Computed values

When NdGa2 (P6/mmm) is calculated with r2SCAN meta-GGA, the compression modulus is 78 GPa. We ran r2SCAN meta-GGA on Ti₄C₃N (Pm3̄m) and found that its compression modulus is 274 GPa.